| crystal | symmetry | system | theory | remark | surface energy [J/m2] |
|---|---|---|---|---|---|
| NbMoB4 | P6/mmm | (11-20) surface, 9.2 Å film | SevenNet-l3i5 (machine-learned potential) | - | 1.65 |
| Ti3O5 | Cmcm | (0 0 1) face, 5.0 Å thick | PBE | doubtful: it includes the strain energy of another functional's geometry | 0.90 |
| VNiSi | F-43m | (1 1 0) face, 3.8 Å thick | PBEsol | - | 2.25 |
| MgCd2ZnTe4 | Cm | (0 1 0) face, 11.5 Å thick | PET-OMat-S (machine-learned potential) | - | 0.22 |
| CoNiSi | Pnma | (001) surface, 10.5 Å film | SevenNet-l3i5 (machine-learned potential) | - | 2.20 |
| Al2BAs3 | P3m1 | (11-20) surface, 7.6 Å film | PBE | doubtful: it includes the strain energy of another functional's geometry | 0.50 |
| rock-salt BaSe | - | (1 1 0) face, 11.6 Å thick | PBE | doubtful: it includes the strain energy of another functional's geometry | 0.60 |
| Nb4N5 | I4/m | (0 0 1) face, 4.3 Å thick | PBE | - | 1.16 |
| TiNbCu4 | Amm2 | (110) surface, 5.7 Å film | r2SCAN | doubtful: it includes the strain energy of another functional's geometry | 2.09 |
| GdFeO3-type YTiO3 | - | (1 0 0) face, 11.4 Å thick | PBE | - | 1.08 |
| α-Ga2O3 | R-3c | (0001) face, 9.1 Å thick | rSCAN | doubtful: it includes the strain energy of another functional's geometry | 1.37 |
| M'-type YTaO4 | - | (0 1 0) face, 16.3 Å thick | PBE | doubtful: it includes the strain energy of another functional's geometry | 0.54 |